Simulation summary

## gas-phase proton-transfer reaction RuO(OH)2F2 + H2O → RuO(OH)3F + HF
ωB97X-D3(BJ) results
length of the reacting Ru–F bond in the first reactant: 1.87 angstrom
Mayer's bond order for the reacting ruthenium-fluorine bond in the first-listed reactant: 0.81
Hirshfeld atomic charge on ruthenium in reactant 1: 0.94 e
internuclear distance of the reacting H–O bond in the second reactant: 0.96 angstrom
Mayer's bond order for the reacting hydrogen-oxygen bond in the second-listed reactant: 1.00